crystal & space group & case & method & result \\
\hline
Mg4NiO5 & R-3m & - & r2SCAN+U & K_0 173 GPa \\
Ba3Pd2Cu2 & R-3m, rhombohedral & - & r2SCAN+rVV10 & K_0 26 GPa \\
OsRh3In4 & Im-3m & - & r2SCAN+rVV10 & average volume per atom 16.3 Å³ per atom \\
Zr4Zn & I4/mmm, tetragonal & - & DFT (r2SCAN) & volumetric mass density 6.65 g/cc; atomisation energy per atom 4.93 eV atom⁻¹; N(E_F) 1.017 per eV per atom \\
Gd3RuO7 & Cmc21, orthorhombic & - & Boltzmann equation in r2SCAN & mode-averaged phonon linewidth normalized by frequency at 300 K with the r2SCAN meta-GGA 4.6 % \\
B7O3N5 & R3m, rhombohedral & - & a fit to the RPA's screening (on r2SCAN's bands) & range-separation parameter of the model dielectric function 1.63 Å⁻¹ \\
(BF3)(PF3) & P213, cubic & - & hybrid DFT (HSE06) & calculated minimum direct energy gap 7.70 eV \\
ReNBr2 & Imm2 & temperature: 300 & Boltzmann equation in PET-MAD, on a structure that the potential relaxed and DFT didn't & ratio of coherences' conductivity κ_C to total lattice thermal conductivity at 300 K (Boltzmann equation, machine-learned force field) 0.00 %; τ_4ph⁻¹/τ_tot⁻¹ for heat-carrying phonons at T = 300 K (machine-learned potential, Boltzmann equation) 13.0 %; phonon mean free path at 50% cumulative lattice thermal conductivity at 300 K (BTE, machine-learning potential) 41.7 nm; κ_lat (a axis, 300 K, MLIP-BTE) 17.47 W m-1 K-1; κ_lat along the b axis at 300 K from the phonon Boltzmann equation with a machine-learned potential 0.38 W m-1 K-1; c-axis phonon thermal conductivity κ_ph at T = 300 K (Boltzmann transport equation, MLFF) 7.47 W m-1 K-1 \\
YTe3 & Cmcm, orthorhombic & - & PBEsol with the coupling to phonons & Sommerfeld coefficient 2.68 mJ/(mol K²) \\
PdRh3Mo2O12 & Cmm2, orthorhombic & - & r2SCAN+U & volumetric mass density 6.86 g/cc; decomposition energy (negative if stable) 35 meV atom⁻¹; N(E_F) 0.13 per eV per atom \\
Y2WMoB8 & Pmc21 & - & DFT (r2SCAN) & rigidity modulus 203 GPa; Young's modulus (Y) 468 GPa \\
(001) Cs4Ba3Bi(CO3)4SeF3 surface & Pm, monoclinic & - & r2SCAN+rVV10 & surface formation energy 0.36 J m⁻² \\